DFT results

CaNi2Si2 (I4/mmm) (on the lattice of LaNi2Si2) was studied in r2SCAN meta-GGA, where its product of resistivity and electron mean free path along the c direction equals 11.44 10⁻¹⁶ Ω m². alpha-ThSi2-type CaSi₂ was studied in DFT (PBEsol), where its product of resistivity and electron mean free path along the c direction equals 30.45 10⁻¹⁶ Ω m². Within r2SCAN meta-GGA, Ag2BC2 (I4/mmm) (on the lattice of Sc2BC2) is found to have a product of resistivity and electron mean free path along the c direction of 12.04 10⁻¹⁶ Ω m². Within DFT (PBEsol), hcp Mg (P63/mmc) is found to have a product of resistivity and electron mean free path along the c direction of 8.736 10⁻¹⁶ Ω m². Within DFT (PBEsol), hcp Re (P6₃/mmc, No. 194) (at p = 10 GPa) is found to have a product of resistivity and electron mean free path along the c direction of 4.397 10⁻¹⁶ Ω m². B1 ZrC (+2.25% (001) biaxial strain) was studied in r2SCAN meta-GGA, where its product of resistivity and electron mean free path along the c direction equals 34.10 10⁻¹⁶ Ω m², its E_strain equals 20.21 meV per atom and its ⟨σ∥⟩ (tension positive) equals 10.46 GPa. Within r2SCAN meta-GGA, Nb₂VCN₂ (I4mm, No. 107) is found to have a product of resistivity and electron mean free path along the c direction of 9.359 10⁻¹⁶ Ω m². AlB2-type TiB2 (P6/mmm) was studied in r2SCAN meta-GGA, where its product of resistivity and electron mean free path along the c direction equals 27.63 10⁻¹⁶ Ω m². C15 HfW₂ (under uniaxial strain of +1% in the [111] direction, other dimensions fixed) was studied in DFT (PBEsol), where its product of resistivity and electron mean free path along the c direction equals 15.07 10⁻¹⁶ Ω m², its E_strain equals 2.040 meV per atom and its uniaxial stress σ (positive in tension) equals 3.655 GPa. Within r2SCAN+rVV10, antiperovskite MgCNi₃ (-3.6% (001) biaxial strain) is found to have a product of resistivity and electron mean free path along the c direction of 10.33 10⁻¹⁶ Ω m². Li3Ga2 (R-3m) was studied in DFT (PBEsol), where its product of resistivity and electron mean free path along the c direction equals 18.12 10⁻¹⁶ Ω m². Within DFT (PBEsol), intermetallic YAuSn (P6₃mc, No. 186) is found to have a product of resistivity and electron mean free path along the c direction of 117.0 10⁻¹⁶ Ω m². Within DFT (PBEsol), PtSnO2 (R-3m) (on the lattice of PtCoO2) is found to have a product of resistivity and electron mean free path along the c direction of 15.71 10⁻¹⁶ Ω m². hafnium zirconium carbide (HfZr₂C₃) (I4/mmm, No. 139) was studied in r2SCAN meta-GGA, where its product of resistivity and electron mean free path along the c direction equals 31.68 10⁻¹⁶ Ω m². Within DFT (PBEsol), tantalum carbide (TaC) (P6̄2m, No. 189) is found to have a product of resistivity and electron mean free path along the c direction of 11.00 10⁻¹⁶ Ω m². intermetallic TiCd (P4/nmm, No. 129) was studied in r2SCAN meta-GGA, where its product of resistivity and electron mean free path along the c direction equals 21.20 10⁻¹⁶ Ω m². Within DFT-LDA, Be (P63/mmc) (-1.2% uniaxial strain along [0001]) is found to have a product of resistivity and electron mean free path along the c direction of 23.58 10⁻¹⁶ Ω m². Within DFT (PBEsol), hafnium germanide (Hf₂Ge) (I4/mcm, No. 140) (-0.75% (001) biaxial strain) is found to have a product of resistivity and electron mean free path along the c direction of 10.03 10⁻¹⁶ Ω m², an E_strain of 2.034 meV per atom and a ⟨σ∥⟩ (tension positive) of -2.339 GPa. rocksalt ScAs (Fm3̄m, No. 225) (-1% (001) biaxial strain) was studied in DFT (PBEsol), where its product of resistivity and electron mean free path along the c direction equals 36.32 10⁻¹⁶ Ω m², its E_strain equals 3.042 meV per atom and its ⟨σ∥⟩ (tension positive) equals -2.517 GPa. rutile-type IrO₂ (at p = 1.5 GPa) was studied in r2SCAN meta-GGA, where its product of resistivity and electron mean free path along the c direction equals 15.96 10⁻¹⁶ Ω m². hexagonal HfB₂ was studied in r2SCAN meta-GGA, where its product of resistivity and electron mean free path along the c direction equals 23.17 10⁻¹⁶ Ω m². tungsten molybdenum carbide (WMoC) (I4̄m2, No. 119) was studied in r2SCAN meta-GGA, where its product of resistivity and electron mean free path along the c direction equals 12.64 10⁻¹⁶ Ω m². Within DFT (PBEsol), intermetallic YZnSn (P6₃/mmc, No. 194) is found to have a product of resistivity and electron mean free path along the c direction of 12.73 10⁻¹⁶ Ω m². Within DFT (PBEsol), intermetallic TaW (P4/mmm, No. 123) (3/3 superlattice) is found to have a product of resistivity and electron mean free path along the c direction of 9.319 10⁻¹⁶ Ω m². ruthenium oxide (RuO₂) (P4₂/mnm, No. 136) was studied in DFT (PBEsol), where its product of resistivity and electron mean free path along the c direction equals 10.96 10⁻¹⁶ Ω m². Within r2SCAN meta-GGA, WMoN (I41md) is found to have a product of resistivity and electron mean free path along the c direction of 10.43 10⁻¹⁶ Ω m². copper palladium hydride (Cu₂PdH₂) (I4/mmm, No. 139) (lattice fixed to that of Li₂PdH₂) was studied in DFT (PBEsol), where its product of resistivity and electron mean free path along the c direction equals 32.04 10⁻¹⁶ Ω m². Within DFT (PBEsol), L1₁-ordered PtCu is found to have a product of resistivity and electron mean free path along the c direction of 14.63 10⁻¹⁶ Ω m². CaRh2P2 (I4/mmm) was studied in r2SCAN meta-GGA, where its product of resistivity and electron mean free path along the c direction equals 13.62 10⁻¹⁶ Ω m². intermetallic IrRu₅ (P6̄m2, No. 187) was studied in r2SCAN meta-GGA, where its product of resistivity and electron mean free path along the c direction equals 5.004 10⁻¹⁶ Ω m². LaRu2P2 (I4/mmm) was studied in DFT (PBEsol), where its product of resistivity and electron mean free path along the c direction equals 8.320 10⁻¹⁶ Ω m². lanthanum ruthenium silicide (LaRuSi₃) (I4mm, No. 107) was studied in r2SCAN meta-GGA, where its product of resistivity and electron mean free path along the c direction equals 12.46 10⁻¹⁶ Ω m².